First-principles data

[one-shot HSE06 on r2SCAN+rVV10 orbitals and geometries] freestanding (100)-oriented HfO2 thin film 6 cation layers thick, cut from the ferroelectric orthorhombic Pca2_1 phase, polar axis ∥ c, double-sided HF adsorption at 1 per 25 Å² per face (remark: not checked against measurements; sensitive to the arrangement of H): ionization potential change ΔI compared with the bare slab (bulk valence band top to vacuum level, both faces averaged) = 0.03 eV
[one-shot HSE06 on r2SCAN+rVV10 orbitals and geometries] unsupported 6-cation-layer Hf0.5Zr0.5O2 (001) slab cleaved from the monoclinic P21/c phase, layered Hf/Zr ordering, 2 adsorbed NH3 per face, 27 Å² surface cell (remark: not checked against measurements; sensitive to the arrangement of H): ionization potential change ΔI compared with the bare slab (bulk valence band top to vacuum level, both faces averaged) = -3.07 eV
[one-shot HSE06 on r2SCAN+rVV10 orbitals and geometries] unsupported (010) nanosheet comprising 6 cationic layers of antipolar Pbca-ZrO2, planes indexed using lattice constants 10.1, 5.3, 5.1 Å, after adsorption of 5 H2O on each face of the 51 Å² cell (remark: not checked against measurements; some molecules are loosely bound and turn easily; sensitive to the arrangement of H): ionization potential change ΔI compared with the bare slab (bulk valence band top to vacuum level, both faces averaged) = -2.30 eV
[one-shot HSE06 on r2SCAN+rVV10 orbitals and geometries] isolated slab of 6 cation layers cleaved from bulk brookite TiO2 parallel to (100), planes indexed using lattice constants 9.2, 5.4, 5.1 Å, after adsorption of 1 H2O on each face of the 28 Å² cell (remark: not checked against measurements; sensitive to the arrangement of H): ionization potential change ΔI compared with the bare slab (bulk valence band top to vacuum level, both faces averaged) = -0.58 eV